DFT results

Compound & Space group & System & Functional & Remark & Result \\
\hline
HfSc5Se8 & Immm & - & DFT-r2SCAN & - & shear modulus G 45 GPa; Young's modulus 111 GPa \\
Au2In3 & P63/mmc & (10-10) surface & DFT-r2SCAN & - & WF 4.0 eV \\
ordered Hf0.25Zr0.75O2 & P-1 & Li_i defect & the study of a defect (r2SCAN, against HSE06's band edges, with one trapped carrier's self-interaction removed) & - & E_form (mid-gap Fermi level, growth conditions favoring the defect) -0.61 eV; interstitial incorporation energy of lithium from its elemental phase, with the Fermi level at the centre of the band gap -1.22 eV \\
ordered AgAlTe0.5Se1.5 & C2 & - & r2SCAN+rVV10 & - & density 5.13 g/cm³; energy above the lowest-energy combination of other phases 29 meV atom⁻¹; cohesive energy 3.68 eV/atom \\
AlGaMg2BaN4 & I-4 & - & DFT-r2SCAN & - & magnetic moment per atom 0.0 μB per atom \\
Zr5Y2Li2N8 & P-3m1 & - & DFT-r2SCAN & - & magnetic moment per atom 0.0 μB per atom \\
Cu3K3As2S6 & R32 & (01-12) slab & DFT-r2SCAN & - & surface energy σ 0.1 J/m² \\
Mg3Mn2Ti5N10 & Cm & - & DFT-r2SCAN & - & formation energy per atom -1.4 eV/atom \\
Y2Si3O9 & P6_3/mcm & - & DFT-r2SCAN & - & magnetic moment per atom 0.0 μB per atom \\
Be4ZnSe5 & P2_1 & - & r2SCAN+rVV10, without spin-orbit coupling, at 300 K & - & conduction-band density of states effective mass 1.88 m_0; DOS effective mass md* for holes 1.34 m_0 \\
cesium hexafluoroarsenate & R-3m & - & DFT-r2SCAN & - & Wulff shape flatness 1; elongation of the crystal's equilibrium form 1.1 \\
CrNa2O3 & Cc & - & DFT-r2SCAN & the magnetic order is undecided & magnetic moment per atom 0.3 μB per atom \\
LaY3Al4O12 & Pm & Ge on Al's site & the study of a defect in HSE06 (with r2SCAN's lattice and size correction) & - & EC − ED (HSE06) 1.74 eV; defect acceptor charge transition level (CTL) relative to EV from the HSE06 hybrid functional 5.17 eV; deepest defect level from the nearest band edge (HSE06) 1.74 eV \\
rubidium cadmium chloride & Pnma & carriers: electrons & PBEsol, with the gap widened to HSE06's & - & electronic dielectric constant with a scissor shift to the HSE06 band gap 3.1; total (electronic + ionic) dielectric constant with the gap shifted to that of HSE06 10.6 \\
GaTi6C5Sb & P2_1/m & - & DFT-r2SCAN & - & elongation of the crystal's equilibrium form 1.08; Wulff shape flatness 2.12; surface area fraction of the dominant form on the equilibrium crystal shape 48 %; weighted surface energy γ̄ (Wulff shape) 1.22 J/m²; formation energy ΔEf for a 5 nm crystallite -0.724 eV/atom; equilibrium morphology sphericity 0.77 \\
Na19Ag4CuGe8Se28 & P1 & - & HSEsol & - & density 4.11 g/cm³ \\
NbIr4Zn3 & C2/m & - & DFT-PBEsol & - & density 15.40 g/cm³; energy above the lowest-energy combination of other phases 84 meV atom⁻¹; density of states at the Fermi level 0.53 per eV per atom \\
K2Cu3Ni6O18 & Cmcm & - & DFT-r2SCAN & - & volume per atom 14 Å^3/atom \\
ordered K0.5Na0.5Pb2BiSe2S2 & P2/m & - & DFT-r2SCAN & - & bulk modulus 41 GPa \\
Hf3Gd4O12 & R3 & - & DFT-HSE06 & - & computed energy band gap 5.4 eV \\
Hf2N2Te & P-3m1 & - & r2SCAN+rVV10 & - & computed energy band gap 0.0 eV \\
Ti3Hf2MgN6 & C2/m & pair: Mg Ti & PET-MAD, in a cluster expansion on structures that the potential relaxed and DFT didn't & - & disordering temperature T_dis (MLIP-CE) 470 K; temperature of complete disorder from a cluster expansion fitted to a machine-learned potential 2640 K; cluster-expansion antisite content at 1000 K based on a machine-learning force field 53 %; energy of ordering from the cluster expansion of a machine-learned force field 10 meV atom⁻¹ \\
Sn7Ir3 & Im-3m & - & DFT-r2SCAN & - & shear modulus G 73 GPa; Young's modulus 185 GPa \\
Sc2BiO3F3 & P31m & - & r2SCAN+rVV10 & - & bulk modulus 60 GPa \\